Computed values

Compound & Symmetry & Case & Method & Result \\
\hline
ScTe (scandium monotelluride) & P$\bar{6}$m2 & - & WC & density of states within about 0.2 eV of the Fermi level 1.394 states/eV per atom; mean Fermi velocity 2.460 10⁵ m/s \\
Y$_{4}$HfRu & P4/mmm & at the lattice parameters of Sc$_{4}$HfRu & HSE & density of states within about 0.2 eV of the Fermi level 0.809 states/eV per atom \\
Rh$_{2}$In$_{2}$Sn & P$\bar{3}$m1 & - & LDA & density of states within about 0.2 eV of the Fermi level 0.457 states/eV per atom \\
rocksalt zinc telluride & Fm$\bar{3}$m & - & LDA (VWN) & density of states within about 0.2 eV of the Fermi level 0.544 states/eV per atom; mean Fermi velocity 6.373 10⁵ m/s \\
ordered Hf$_{0.75}$Zr$_{0.25}$ & P$\bar{6}$m2 & - & LDA & density of states within about 0.2 eV of the Fermi level 0.911 states/eV per atom; mean Fermi velocity 3.226 10⁵ m/s \\
Mg$_{6}$PtGa$_{2}$ & P$\bar{6}$2m & - & HSE & density of states within about 0.2 eV of the Fermi level 0.291 states/eV per atom \\
Mo$_{3}$Co$_{3}$Al$_{2}$ & R32 & 12 GPa & SG4 & density of states within about 0.2 eV of the Fermi level 0.823 states/eV per atom \\
Zr$_{7}$Au & P4/mmm & - & LAK & density of states within about 0.2 eV of the Fermi level 1.246 states/eV per atom \\
MnP-type palladium monosilicide & - & - & optB88-vdW & density of states within about 0.2 eV of the Fermi level 0.281 states/eV per atom \\
LaCu$_{2}$HgSi & I4mm & - & GGA-PBEsol & density of states within about 0.2 eV of the Fermi level 0.482 states/eV per atom; elastic constant C11 177.9 GPa; elastic constant C12 48.22 GPa; elastic constant C13 83.61 GPa; elastic constant C33 121.6 GPa; elastic constant C44 -11.12 GPa \\
Hf$_{2}$WAl$_{3}$ & R$\bar{3}$m & +3% uniaxial deformation along [0001] & HISS & density of states within about 0.2 eV of the Fermi level 0.442 states/eV per atom; energy relative to the unstrained cell 12.64 meV/atom; uniaxial stress, positive in tension 7.601 GPa \\
VGe & P213 & - & r²SCAN & density of states within about 0.2 eV of the Fermi level 0.489 states/eV per atom \\